- Hg2PI (No. 160): PBE+D3(BJ) a-axis lattice constant 4.374 Å, lattice parameter c 23.00 Å, crystallographic density D_x 7.308 g/cc, mean NN distance 2.614 Å, d_min(Hg–first shell) 2.443 Å, first-shell Hg bond distance (max.) 2.530 Å
- AlGaAsSb (No. 160), +0.8% biaxial strain in the (0001) plane: GGA-PBE a-axis lattice constant 4.280 Å, lattice parameter c 20.68 Å, crystallographic density D_x 4.453 g/cc, mean NN distance 2.551 Å, d_min(Sb–first shell) 2.651 Å, first-shell Sb bond distance (max.) 2.688 Å
- InCu2AlO4 (No. 164): GGA-PBEsol a-axis lattice constant 3.068 Å, lattice parameter c 11.58 Å, crystallographic density D_x 5.858 g/cc, mean NN distance 1.902 Å, d_min(Cu–first shell) 1.847 Å, first-shell Cu bond distance (max.) 1.854 Å
- LaYGa2O6 (P4/mmm): GGA-PBEsol a-axis lattice constant 5.418 Å, lattice parameter c 3.823 Å, crystallographic density D_x 6.855 g/cc, mean NN distance 2.070 Å
- RuMo (No. 187), at 2.5 GPa: r²SCAN a-axis lattice constant 2.745 Å, lattice parameter c 4.415 Å, crystallographic density D_x 11.36 g/cc, mean NN distance 2.717 Å, d_min(Ru–first shell) 2.717 Å, first-shell Ru bond distance (max.) 2.745 Å
- NbLi4O4 (No. 87), +1% biaxial strain in the (001) plane: GGA-PBEsol a-axis lattice constant 7.710 Å, lattice parameter c 3.230 Å, crystallographic density D_x 3.194 g/cc, mean NN distance 1.932 Å, d_min(O–first shell) 1.932 Å, first-shell O bond distance (max.) 2.048 Å
- WNbSe2Te2 (No. 156), -1.5% biaxial strain in the (0001) plane: rev-vdW-DF2 a-axis lattice constant 3.431 Å, lattice parameter c 13.61 Å, crystallographic density D_x 8.254 g/cc, mean NN distance 2.634 Å, d_min(W–first shell) 2.560 Å, first-shell W bond distance (max.) 2.732 Å
- β-Si3N4 (P63/m): GGA-PBEsol a-axis lattice constant 7.628 Å, lattice parameter c 2.912 Å, crystallographic density D_x 3.176 g/cc, mean NN distance 1.737 Å, d_min(N–first shell) 1.734 Å, first-shell N bond distance (max.) 1.741 Å [measured: a = 7.618, c = 2.915 Å (β), density = 3.1 g/cm³ (β, ceramic, hot-pressed)]
- Al4TiC4 (P-3m1): GGA-PBE a-axis lattice constant 3.295 Å, lattice parameter c 21.60 Å, crystallographic density D_x 3.334 g/cc, mean NN distance 2.017 Å, d_min(Al–first shell) 1.929 Å, first-shell Al bond distance (max.) 2.191 Å
- Ta2O5 (No. 139), at 7.5 GPa: GGA-PBEsol a-axis lattice constant 5.222 Å, lattice parameter c 9.242 Å, crystallographic density D_x 5.824 g/cc, mean NN distance 1.880 Å [measured: Ta2O5 (phase not stated) at ambient pressure: density = 8.2 g/cm³ (given as specific gravity)]
- Bi4O4TeSe (Cmmm), +1% uniaxial strain along [010]: r²SCAN a-axis lattice constant 5.571 Å, lattice parameter b 12.68 Å, lattice parameter c 5.572 Å, crystallographic density D_x 9.335 g/cc, mean NN distance 2.543 Å, d_min(Te–first shell) 3.381 Å
- Ir3Ru4Re (No. 156): GGA-PBEsol a-axis lattice constant 2.712 Å, lattice parameter c 17.28 Å, crystallographic density D_x 17.61 g/cc, mean NN distance 2.643 Å, d_min(Ru–first shell) 2.592 Å, first-shell Ru bond distance (max.) 2.712 Å